Calculated properties

gaseous Mo(OAc)3⁺, triplet, cation of: tris(acetato)molybdenum by ωB97X-D3(BJ) → Hirshfeld charge on Mo 0.93 e, least positive Hirshfeld charge on one acetato ligand 0.02 e, most positive Hirshfeld charge on one acetato ligand 0.03 e, Hirshfeld spin population on the Mo atom 1.72, lowest Hirshfeld spin population on one acetato ligand 0.08, highest Hirshfeld spin population on one acetato ligand 0.10
gaseous Mo(C2H4)(CO)⁻, doublet, anion of: carbonyl(ethylene)molybdenum by ωB97X-D3(BJ) (remark: a ground state's spin is unsure) → Hirshfeld charge on Mo -0.01 e, Hirshfeld charge of the ethene ligand -0.49 e, Hirshfeld charge of the carbonyl ligand -0.51 e, Hirshfeld spin population on the Mo atom 0.95, Hirshfeld spin population on the ethylene ligand 0.05, Hirshfeld spin population of the CO ligand 0.00
gaseous MoO(acac)⁻, singlet, anion of: (acetylacetonato)oxomolybdenum by ωB97X-D3(BJ) → Hirshfeld charge on Mo 0.35 e, Hirshfeld charge on the terminal O atom bonded to the central Mo -0.50 e, Hirshfeld charge on the acac ligand -0.85 e
gaseous MoO2Cl2(AsH3)⁺, doublet, cation of: (arsine)dichlorodioxomolybdenum by ωB97X-D3(BJ) → Hirshfeld charge on Mo 0.93 e, lowest Hirshfeld (stockholder) charge at any one oxygen centre -0.31 e, maximum Hirshfeld partial charge among the O atoms -0.25 e, Hirshfeld net atomic charge on each chlorine -0.04 e, Hirshfeld charge on the arsine ligand 0.71 e, Hirshfeld spin population on the Mo atom 0.03
gaseous MoCl(PMe3)2, name: chlorobis(trimethylphosphine)molybdenum by ωB97X-D3(BJ) → Hirshfeld charge on Mo 0.12 e, Hirshfeld charge on Cl -0.37 e, Hirshfeld charge on each trimethylphosphine ligand 0.12 e, Hirshfeld spin population on the Mo atom 2.63, Hirshfeld spin population on the Cl atom 0.07, Hirshfeld spin population on each trimethylphosphine ligand 0.15
gaseous Mo(NtBu)2(NH2)2, name: diamidobis(tert-butylimido)molybdenum by ωB97X-D3(BJ) → Hirshfeld charge on Mo 0.77 e, Hirshfeld charge on each tert-butylimido ligand -0.22 e, net Hirshfeld charge per NH₂ group -0.17 e
gaseous Mo(EtCp)(CO)2(NO), name: dicarbonyl(ethylcyclopentadienyl)(nitrosyl)molybdenum by ωB97X-D3(BJ) → Hirshfeld charge on Mo 0.35 e, stockholder (Hirshfeld) charge on the ethylcyclopentadienyl ligand 0.00 e, charge per CO ligand (Hirshfeld) -0.08 e, Hirshfeld charge on the nitrosyl ligand -0.20 e
gaseous Mo(C2H4)(CO)5, name: pentacarbonyl(ethylene)molybdenum by ωB97X-D3(BJ) → Hirshfeld charge on Mo 0.21 e, Hirshfeld charge of the ethene ligand 0.01 e, lowest Hirshfeld charge on any carbonyl ligand -0.08 e, maximum Hirshfeld ligand charge q_max(CO) -0.04 e
gaseous MoHCl4, name: tetrachlorohydridomolybdenum by ωB97X-D3(BJ) → Hirshfeld charge on Mo 0.61 e, Hirshfeld charge on H -0.03 e, lowest Hirshfeld (stockholder) charge at any one chlorine centre -0.17 e, maximum Hirshfeld partial charge among the Cl atoms -0.12 e, Hirshfeld spin population on the Mo atom 0.78, Hirshfeld spin population on the H atom -0.02
gaseous Mo(NtBu)Me2, name: (tert-butylimido)dimethylmolybdenum by ωB97X-D3(BJ) → Hirshfeld charge on Mo 0.63 e, Hirshfeld partial charge of the tert-butylimido (NtBu) ligand -0.19 e, least positive Hirshfeld group charge among the methyl ligands -0.24 e, Hirshfeld charge per methyl ligand (most positive value) -0.20 e, Hirshfeld spin population on the Mo atom 1.97, Hirshfeld spin population (N_α − N_β) of the tBuN moiety -0.08
gaseous Mo(NtBu)2Cl2⁺, doublet, cation of: bis(tert-butylimido)dichloromolybdenum by ωB97X-D3(BJ) → Hirshfeld charge on Mo 0.79 e, Hirshfeld charge on each tert-butylimido ligand 0.21 e, Hirshfeld net atomic charge on each chlorine -0.11 e, Hirshfeld spin population on the Mo atom -0.24, Hirshfeld spin population on each tert-butylimido ligand 0.63, Hirshfeld spin density on each chlorine atom -0.01
gaseous MoO2Cl2(NMe3)⁺, doublet, in loosely held pieces, cation of: dichlorodioxo(trimethylamine)molybdenum by ωB97X-D3(BJ) → Hirshfeld charge on Mo 0.89 e, lowest Hirshfeld (stockholder) charge at any one oxygen centre -0.33 e, maximum Hirshfeld partial charge among the O atoms -0.30 e, Hirshfeld net atomic charge on each chlorine -0.09 e, Hirshfeld spin population on the Mo atom 0.00, lowest Hirshfeld spin population among the oxygen atoms 0.00
gaseous Mo(OMe)4⁺, doublet, cation of: tetramethoxomolybdenum by ωB97X-D3(BJ) → Hirshfeld charge on Mo 1.03 e, lowest Hirshfeld group charge among the methoxy ligands -0.03 e, most positive Hirshfeld partial charge on a single methoxide ligand 0.01 e, Hirshfeld spin population on the Mo atom 0.77, minimum spin population on one MeO ligand (Hirshfeld) 0.04, highest net spin population on one methoxy moiety from Hirshfeld partitioning 0.09
gaseous Mo(CO)2(PMe3)⁻, doublet, anion of: dicarbonyl(trimethylphosphine)molybdenum by ωB97X-D3(BJ) → Hirshfeld charge on Mo -0.21 e, charge per CO ligand (Hirshfeld) -0.38 e, Hirshfeld charge on the trimethylphosphine ligand -0.03 e, Hirshfeld spin population on the Mo atom 0.92, Hirshfeld spin density on each carbonyl ligand 0.01, Hirshfeld spin population on the PMe3 ligand 0.07
gaseous MoCp(NH2)⁻, doublet, anion of: amido(cyclopentadienyl)molybdenum by ωB97X-D3(BJ) → Hirshfeld charge on Mo 0.05 e, Hirshfeld (stockholder) charge of coordinated cyclopentadienyl -0.70 e, Hirshfeld charge of the amido ligand -0.35 e, Hirshfeld spin population on the Mo atom 0.88, integrated spin density on the cyclopentadienyl moiety (Hirshfeld partitioning) 0.12, net spin population on the amido moiety in the Hirshfeld scheme -0.01
gaseous MoCl(PMe3)⁻, quintet, anion of: chloro(trimethylphosphine)molybdenum by ωB97X-D3(BJ) → Hirshfeld charge on Mo -0.39 e, Hirshfeld charge on Cl -0.48 e, Hirshfeld charge on the trimethylphosphine ligand -0.13 e, Hirshfeld spin population on the Mo atom 3.57, Hirshfeld spin population on the Cl atom 0.08, Hirshfeld spin population on the PMe3 ligand 0.36
gaseous MoOBr3, name: tribromooxomolybdenum by ωB97X-D3(BJ) → Hirshfeld charge on Mo 0.67 e, Hirshfeld charge on O -0.27 e, lowest Hirshfeld (stockholder) charge at any one bromine centre -0.14 e, maximum Hirshfeld partial charge among the Br atoms -0.13 e, Hirshfeld spin population on the Mo atom 0.76, Hirshfeld spin population on the O atom -0.02
gaseous Mo(CO)4(PH3)⁺, doublet, cation of: tetracarbonyl(phosphine)molybdenum by ωB97X-D3(BJ) → Hirshfeld charge on Mo 0.40 e, lowest Hirshfeld charge on any carbonyl ligand 0.05 e, maximum Hirshfeld ligand charge q_max(CO) 0.10 e, net Hirshfeld charge of the phosphine fragment 0.33 e, Hirshfeld spin population on the Mo atom 0.74, minimum stockholder (Hirshfeld) spin population summed over C and O of one carbonyl ligand 0.01
gaseous MoO2Cl2(NHMe2), name: dichloro(dimethylamine)dioxomolybdenum by ωB97X-D3(BJ) → Hirshfeld charge on Mo 0.84 e, Hirshfeld net atomic charge on each oxygen -0.32 e, lowest Hirshfeld (stockholder) charge at any one chlorine centre -0.25 e, maximum Hirshfeld partial charge among the Cl atoms -0.22 e, Hirshfeld charge on the dimethylamine ligand 0.27 e
gaseous MoCp(NH2)2⁻, triplet, anion of: diamido(cyclopentadienyl)molybdenum by ωB97X-D3(BJ) (remark: a ground state's spin is unsure) → Hirshfeld charge on Mo 0.27 e, Hirshfeld (stockholder) charge of coordinated cyclopentadienyl -0.56 e, net Hirshfeld charge per NH₂ group -0.36 e, Hirshfeld spin population on the Mo atom 1.56, integrated spin density on the cyclopentadienyl moiety (Hirshfeld partitioning) 0.21, spin population per NH2 ligand (Hirshfeld) 0.11
gaseous Mo(NtBu)Cl2, name: (tert-butylimido)dichloromolybdenum by ωB97X-D3(BJ) → Hirshfeld charge on Mo 0.60 e, Hirshfeld partial charge of the tert-butylimido (NtBu) ligand -0.06 e, Hirshfeld net atomic charge on each chlorine -0.27 e, Hirshfeld spin population on the Mo atom 1.92, Hirshfeld spin population (N_α − N_β) of the tBuN moiety -0.11, Hirshfeld spin density on each chlorine atom 0.09
gaseous Mo(O)MeCl⁻, doublet, anion of: chloro(methyl)oxomolybdenum by ωB97X-D3(BJ) → Hirshfeld charge on Mo 0.22 e, Hirshfeld charge on O -0.45 e, Hirshfeld fragment charge of the CH3 ligand -0.36 e, Hirshfeld charge on Cl -0.41 e, Hirshfeld spin population on the Mo atom 0.95, Hirshfeld spin population on the O atom -0.03